{"compound": "Sn on W's site in free-standing monolayer 2H-WSe2", "method": "r2SCAN+rVV10", "remark": "not checked against measurements", "formation energy when neutral (from α-Sn and bcc W) [eV]": 4.17}
{"compound": "freestanding single layer of puckered SnSe missing two neighboring selenium atoms from one plane", "method": "HSE06 hybrid DFT", "remark": "not checked against measurements", "formation energy in the neutral charge state (μ_Se from bulk Se) [eV]": 4.05, "formation energy in charge state 0 with the chemical potentials at the Sn-rich limit [eV]": 2.47, "formation energy in charge state 0 with the chemical potentials at the Se-rich limit [eV]": 4.05}
{"compound": "free-standing 1T-PtSe2 monolayer with S at the Se site", "method": "rev-vdW-DF2", "remark": "a lower bound, as the guest's own compounds aren't counted; not checked against measurements", "Pt-rich formation energy for charge state q = 0, with sulfur supplied from α-S [eV]": -0.48, "Se-rich formation energy for charge state q = 0, with sulfur supplied from α-S [eV]": -0.04}
{"compound": "interstitial Ti inside the layer in free-standing monolayer 2H-MoSe2", "method": "HSE06 hybrid DFT", "remark": "the same atoms are lower as another defect; not checked against measurements", "neutral defect formation energy (hcp titanium reference) [eV]": 2.26}